First-principles data

Task: estimate the DFT-HSE06 result for a neutral palladium-on-magnesium antisite defect in MgY3Pd4 in P4/mmm, #123 (relative to the pure elements, supercell of 32 atoms) (remark: doubtful: it includes the strain energy of another functional's geometry).
Answer: E_f 0.12 eV

Task: estimate the DFT (LDA) result for a neutral copper-site vacancy (site 1 of 3) in PtPd4Cu3 in Pmma, #51 (relative to the pure elements, supercell of 32 atoms) (remark: doubtful: it includes the strain energy of another functional's geometry).
Answer: E_f 2.03 eV

Q: What does r2SCAN+rVV10 give for neutral nitrogen in an interstitial position in Ti5Si3O in P6_3/mcm, #193 (relative to the pure elements, supercell of 36 atoms)?
A: The E_f is -0.25 eV.

Task: estimate the PET-OMat-S (machine-learned potential) result for a neutral carbon interstitial in Ni6In2C in Fm-3m, #225 (relative to the pure elements, supercell of 36 atoms).
Answer: E_f 0.91 eV

Task: estimate the DFT-r2SCAN result for a neutral Pb interstitial in IrCoPbO6 in P312 (27-atom cell, from the pure elements).
Answer: E_f -0.04 eV

Q: What does r2SCAN+SOC give for a neutral tin-on-niobium antisite defect (14-fold site) in Nb4Sn3 in I4/mmm, #139 (35-atom simulation cell, Nb-rich chemical potentials) (remark: doubtful: it includes the strain energy of another functional's geometry)?
A: The E_f is 2.29 eV.

Q: What does DFT-r2SCAN give for a neutral tellurium-on-titanium antisite defect (site 1 of 2) in Ti3NTe in Cmcm, #63 (relative to the pure elements, supercell of 30 atoms)?
A: The E_f is 5.12 eV.

Q: What does MACE-MPA-0+D3(BJ) (machine-learned potential) give for a neutral calcium-site vacancy (5-fold site) in Ca2CdAs2 in Cmc2_1, #36 (relative to the pure elements, supercell of 30 atoms)?
A: The E_f is 4.05 eV.

Q: What does DFT-HSE06 give for a neutral iridium-site vacancy in Sc3Ir3Ge2Si in P31m, #157 (relative to the pure elements, supercell of 27 atoms) (remark: doubtful: it includes the strain energy of another functional's geometry)?
A: The E_f is 3.19 eV.

Q: What does DFT-HSE06 give for a neutral hafnium-on-tin antisite defect (site 1 of 2) in HfSn2GeO8 in Cm, #8 (relative to the pure elements, supercell of 36 atoms) (remark: doubtful)?
A: The E_f is -5.70 eV.

Task: estimate the DFT-HSE06 result for a neutral niobium-site vacancy in NaBa3NbO6 in R-3c, #167 (relative to the pure elements, supercell of 44 atoms) (remark: doubtful: it includes the strain energy of another functional's geometry).
Answer: E_f 16.36 eV

Q: What does rev-vdW-DF2 give for a neutral C interstitial in Ca2Ni4ZnP3 in P-4m2 (30-atom cell, from the pure elements) (remark: doubtful: it includes the strain energy of another functional's geometry)?
A: The E_f is 2.26 eV.

Task: estimate the WC result for a neutral scandium-site vacancy (site 2 of 3) in Sc3InGaN5 in R3m, #160 (relative to the pure elements, supercell of 40 atoms) (remark: doubtful: it includes the strain energy of another functional's geometry).
Answer: E_f 9.94 eV

Task: estimate the DFT-PBEsol result for a neutral carbon interstitial in Ti2CGe in R-3m, #166 (relative to the pure elements, supercell of 28 atoms).
Answer: E_f 1.58 eV

Task: estimate the DFT-r2SCAN result for a neutral La-on-Cu antisite (4-fold site) in LaCu7O12 in Im-3 (40-atom cell, from the pure elements).
Answer: E_f -5.42 eV

Q: What does optPBE-vdW give for a neutral phosphorus-site vacancy (next to 3 Al and 1 Ga) in GaAl3P2As2 in R3m, #160 (relative to the pure elements, supercell of 32 atoms) (remark: doubtful: it includes the strain energy of another functional's geometry)?
A: The E_f is 3.80 eV.

Q: What does rVV10 give for a neutral S-on-Se antisite in Sn2SSe in R3m (28-atom cell, from the pure elements)?
A: The E_f is -0.24 eV.

Q: What does DFT-HSE06 give for a neutral platinum interstitial in TiPt3Si6 in P3m1, #156 (relative to the pure elements, supercell of 30 atoms) (remark: doubtful: it includes the strain energy of another functional's geometry)?
A: The E_f is -0.71 eV.

Task: estimate the DFT-r2SCAN result for a neutral niobium-site vacancy in YNb2Pd9 in P4/mmm, #123 (relative to the pure elements, supercell of 24 atoms).
Answer: E_f 0.80 eV

Task: estimate the DFT-PBEsol result for a neutral C vacancy (site 1 of 2) in Ge2Si3C3 in Amm2 (32-atom cell, from the pure elements).
Answer: E_f -1.56 eV

Q: What does PET-OMat-S (machine-learned potential) give for a neutral carbon-site vacancy (next to 2 Hf, 3 Nb and 1 W) in HfNb4WC4 in P-1, #2 (relative to the pure elements, supercell of 30 atoms)?
A: The E_f is 1.48 eV.

Task: estimate the DFT-HSE06 result for a neutral niobium-on-silver antisite defect in Nb3Mo3AgAl in R3, #146 (relative to the pure elements, supercell of 32 atoms) (remark: doubtful: it includes the strain energy of another functional's geometry).
Answer: E_f -1.58 eV

Task: estimate the DFT-HSE06 result for a neutral nitrogen-site vacancy (site 4 of 4) in NbW3Al2N6 in P1, #1 (relative to the pure elements, supercell of 36 atoms) (remark: doubtful: it includes the strain energy of another functional's geometry).
Answer: E_f 1.77 eV

Q: What does DFT-PBEsol give for a neutral Au-on-Pt antisite (site 3 of 3) in La4Pt3Au in Pmm2 (32-atom cell, from the pure elements)?
A: The E_f is 0.55 eV.

Task: estimate the N12 result for a neutral selenium-on-sulfur antisite defect (next to 1 Hg and 3 Zn) in HgZnSSe in Pm, #6 (relative to the pure elements, supercell of 32 atoms) (remark: doubtful: it includes the strain energy of another functional's geometry).
Answer: E_f -0.04 eV

Task: estimate the DFT-r2SCAN result for a neutral zinc-on-cadmium antisite defect (site 3 of 3) in Cd3ZnSe2Te2 in Pmm2, #25 (relative to the pure elements, supercell of 32 atoms).
Answer: E_f 0.00 eV

Task: estimate the DFT-r2SCAN result for a neutral Tl-on-Rb antisite in Rb2NaTlF6 in Fm-3m (40-atom cell, from the pure elements).
Answer: E_f 2.33 eV

Q: What does DFT-PBEsol give for a neutral titanium-site vacancy (site 3 of 5) in WTi5C4Si2 in P3m1, #156 (relative to the pure elements, supercell of 48 atoms)?
A: The E_f is 5.92 eV.

Q: What does DFT-HSE06 give for a neutral aluminum-site vacancy (site 3 of 5) in Ti3CoAl8 in P2/m, #10 (relative to the pure elements, supercell of 24 atoms) (remark: doubtful: it includes the strain energy of another functional's geometry)?
A: The E_f is 2.21 eV.

Task: estimate the r2SCAN+D3(BJ) result for a neutral Pt vacancy (site 1 of 5) in Pt5SSe8Te in P3m1 (45-atom cell, from the pure elements).
Answer: E_f 3.17 eV

Q: What does DFT-r2SCAN give for a neutral sulfur-site vacancy (site 4 of 4) in a sheet of ScPS4 (relative to the pure elements, supercell of 36 atoms)?
A: The E_f is 1.60 eV.

Q: What does DFT-r2SCAN give for a neutral germanium-site vacancy in La3CoGa3Ge2 in P31m, #157 (relative to the pure elements, supercell of 27 atoms)?
A: The E_f is 1.64 eV.